First-principles data

| Formula | Case | Theory | Mean separation of the defect's nitrogen atom from 3 neighbouring carbon atoms [Å] | Mean separation of the defect's sulfur atom from 3 neighbouring carbon atoms [Å] | net spin magnetic moment [μB] |
|---|---|---|---|---|---|
| cubic diamond (carbon) | S_C-N_C complex, +1 charge state, C_3v configuration | DFT (r2SCAN) | 1.445 | 1.674 | 0 |